{"compound": "CH2CH on the (111) surface of rhodium precovered with 4.0 CH species per nm²", "system": "cell cross-section 1.01 nm^2", "method": "r2SCAN+rVV10//rev-vdW-DF2", "remark": "the same calculation in rev-vdW-DF2 missed its lab check on clean surfaces; the slab's lower magnetic state isn't used", "ΔE_form (ref. CH4(g) and H2(g)) [eV]": 1.78, "change in adsorption energy relative to the clean surface (positive = weaker binding) [eV]": 0.19}
{"compound": "BBB adsorbate on TaSi2(10-12), Si-terminated", "method": "r2SCAN+rVV10//rev-vdW-DF2", "remark": "the same calculation in rev-vdW-DF2 missed its lab check; the surface itself rearranges", "ΔE_form (ref. BH3(g) and H2(g)) [eV]": -2.54}
{"compound": "interstitial H near the interface of Al2O3 on Al0.25Ga0.75N(0001)", "system": "1.2 Å into the amorphous Al2O3 from interface 1, the Ga face, (0001), of Al0.25Ga0.75N against Al2O3, bonded to 1 O at charge +1, bonded to 1 Al at charge -1, Fermi level at the VBM of Al0.25Ga0.75N, against H2 molecules", "method": "HISS", "remark": "one site in one model; not checked against measurements", "ΔE_f, charge state +1 [eV]": -2.83}
{"compound": "CH3CH2O adsorbed on ethylbenzene-precovered Ru(0001) (1.3 PhEt/nm²)", "system": "1.59 nm² cell, PhEt: ethylbenzene", "method": "optB88-vdW//rev-vdW-DF2", "remark": "the same calculation in rev-vdW-DF2 missed its lab check on clean surfaces", "formation energy relative to CH4(g), H2O(g) and H2(g) [eV]": 0.77}